| Crystal | Symmetry | System | Method | Distance between the slab's top and bottom atomic planes, not counting H [Å] | Shortest distance between non-H atoms [Å] |
|---|---|---|---|---|---|
| SnSiGe2 | I-42d | (110) surface, 6.3 Å film, hydrogen-capped | PBE | 4.321 | 2.406 |
| SnSi2Ge3(11-20) slab | P3m1 | 6.0 Å thick hydrogen-passivated film | LDA | 4.288 | 2.367 |
| SiGe | P3m1 | (11-20) surface, 7.9 Å film, hydrogen-capped | PBEsol | 5.979 | 2.351 |
| SnGe(11-20) slab | R-3m | 4.4 Å thick hydrogen-passivated film | PBE | 2.281 | 2.473 |